crystal & symmetry & system & method & remark & result \\
\hline
tungsten mononitride & Pm-3m, cubic & gold atom occupying a nitrogen lattice site & DFT-r2SCAN & not checked against measurements & dissolution energy of Au with bulk Au and N2 as reference states 5.51 eV \\
monoclinic (P21/c) ZrO2 with La on 12.5% of the cation sites and compensating vacancies on 3.12% of the O sites, with the dopants filling adjacent cation planes in turn, normal to the polar phase's a axis & - & stress-free, Zr28La4O62 cell & DFT-r2SCAN & not checked against measurements & shortest cell edge in the pseudocubic setting 5.228 angstrom; intermediate pseudocubic lattice parameter 5.238 angstrom; longest pseudocubic lattice constant 5.392 angstrom \\
clean C54 TiSi2(001) versus amorphous SiO2 with 4.1 OH groups per nm² & - & initial uptake of (1,3-cyclohexadiene)(p-cymene)ruthenium with no inhibitor, precursor at 10 Pa & transition-state theory on optB88-vdW//r2SCAN+rVV10 (no better than guessing on published processes) & r2SCAN+rVV10 missed its lab check on sticking probabilities; first steps on ideal surfaces, not a film's selectivity; one patch of a glass that a learned potential made; the limits are for a further step that takes 1 s or no time; the slab has a lower form; this approach missed its lab check on selectivity; uptake on SiO2 may be too low; uptake on TiSi2(001) may be too high & lower limit of log10 of the uptake rate on TiSi2(001) over that on SiO2 at 150 °C 0.0; lower limit of log10 of the uptake rate on TiSi2(001) over that on SiO2 at 250 °C 0.0; lower limit of log10 of the uptake rate on TiSi2(001) over that on SiO2 at 350 °C 0.4; upper end of the estimated range of log10 of the TiSi2(001)-to-SiO2 uptake rate ratio at 150 °C 4.1; upper end of the estimated range of log10 of the TiSi2(001)-to-SiO2 uptake rate ratio at 250 °C 7.2; upper end of the estimated range of log10 of the TiSi2(001)-to-SiO2 uptake rate ratio at 350 °C 8.7 \\
surface reaction CHCHCHCHC* + O* ⟶ CCHCHCHC* + OH* on the Ru(10-11) slab & - & - & harmonic transition-state theory on r2SCAN+rVV10//rev-vdW-DF2 & the same calculation in rev-vdW-DF2 missed its lab check on barriers & log10 of the forward rate constant in site⁻¹ s⁻¹ at 200 °C and unit coverages -1.0; log10 of the forward rate constant in site⁻¹ s⁻¹ at 300 °C and unit coverages 1.5; log10 of the forward rate constant in site⁻¹ s⁻¹ at 400 °C and unit coverages 3.2; log10 kb (s⁻¹ per site, unit coverages) at 300 °C 3.4 \\